Calculated properties

## Li$_{2}$TeBr$_{6}$ (space group P$\bar{3}$1m)
r2SCAN+D3(BJ) results
calculated band gap: 2.51 eV